DFT results

BaSr<sub>3</sub>In<sub>2</sub>Ga<sub>2</sub>O<sub>10</sub> [P1]; MACE-MPA-0 (machine-learned potential); formation energy per atom: -2.38 eV/atom
InNbO<sub>4</sub> [P2/c], iridium substituting for niobium (IrNb), site fraction 1/4; r2SCAN+D3(BJ)-ATM (remark: doubtful); theoretical largest gap near E<sub>F</sub>: 1.432 eV
BaTlO<sub>6</sub>I [P312], neutral oxygen self-interstitial (O<sub>i</sub>), 27 atoms per supercell, pure elements as reference; r2SCAN+D3(BJ)-ATM; formation energy: 1.45 eV
TiTaFeCo [F-43m], neutral tantalum-on-cobalt antisite defect (TaCo), calculated in a cell of 32 atoms; DFT (r2SCAN); mean outward displacement of first-shell atoms from the defect site: 0.048 Å; maximum displacement of a host atom from its unrelaxed position: 0.055 Å